DFT results

Mn₂RuGa₃ [P4/mmm] was studied in PBEsol (remark: doubtful: it relaxed to a cell whose proportions differ from the given one's by over 8%), where its formation energy from the elements equals -0.16 eV/atom.

Within PBEsol, Sn₅Ge₆C [P3m1] is found to have a formation energy from the elements of 0.36 eV/atom.

Within PET-OMat-S (machine-learned potential), Mo₇Cu [I4/mmm] is found to have a formation energy from the elements of 0.16 eV/atom.

LaOsSbO₆ [P312] was studied in PBEsol, where its formation energy from the elements equals -1.92 eV/atom.

Li2MgSi [F-43m] was studied in WC, where its formation energy from the elements equals -0.25 eV/atom.

Within r2SCAN, In5SnBi2AsTe [P1] is found to have a formation energy from the elements of -0.19 eV/atom.

Within HSE06, double perovskite Ba₂MgMoO₆ is found to have a formation energy from the elements of -2.72 eV/atom.

Gd2WO6 [I-42m] was studied in r2SCAN, where its formation energy from the elements equals -3.16 eV/atom. When Gd2WO6 (C2/c) is measured, the formation enthalpy is -2824 kJ/mol.

Within WC, Hf₂Pt₆B [Fm3̄m] (remark: doubtful: it includes the strain energy of another functional's geometry) is found to have a formation energy from the elements of -0.78 eV/atom.

Cu₃InS₆ [Cmmm] was studied in PBEsol, where its formation energy from the elements equals -0.10 eV/atom.

Zr₃TiC₂Sn₂ [P3m1] was studied in PET-MAD-S 1.6 (machine-learned potential), where its formation energy from the elements equals -0.87 eV/atom.

VMoN₂ [Pmm2] was studied in RPA@r2SCAN, where its formation energy from the elements equals -0.76 eV/atom.

Within HSE06, Au2HgSiS2Se2 [Fmm2] is found to have a formation energy from the elements of -0.22 eV/atom.

Within PBEsol+SOC, CdGa₂PbAs₄ [I4̄2m] (remark: doubtful: it includes the strain energy of another functional's geometry) is found to have a formation energy from the elements of -0.09 eV/atom.

LaFe₂Ge [P6₃/mmc] was studied in LAK (remark: doubtful: it includes the strain energy of another functional's geometry), where its formation energy from the elements equals -0.09 eV/atom.

RuPdP [F4̄3m] was studied in HSE06, where its formation energy from the elements equals -0.63 eV/atom.

Ca₂IrGaO₆ [C2/m] was studied in PBEsol, where its formation energy from the elements equals -2.02 eV/atom.

Within vdW-DF-cx, BaPdBi₂ [Cmcm] (remark: doubtful: it includes the strain energy of another functional's geometry) is found to have a formation energy from the elements of -0.69 eV/atom.

Within BEEF-vdW, HgInGa₄Se₈ [P4̄2m] is found to have a formation energy from the elements of -0.48 eV/atom.

PtIr₃Al₄ [Im3̄m] was studied in HSE06, where its formation energy from the elements equals -1.09 eV/atom.

Within HSE06+D3(BJ), C₃H₃FN₂O₃ [P2₁/m] (remark: doubtful: it includes the strain energy of another functional's geometry) is found to have a formation energy from the elements of -0.24 eV/atom.

Within r2SCAN, RbNaZnO₂ [C2/c] is found to have a formation energy from the elements of -1.55 eV/atom.

Within r2SCAN, Zr₂CoAu₃ [P4mm] is found to have a formation energy from the elements of -0.52 eV/atom.

Co₅Cu₂Ag₇ [P4/mmm] was studied in r2SCAN (remark: doubtful: it includes the strain energy of another functional's geometry), where its formation energy from the elements equals 0.36 eV/atom.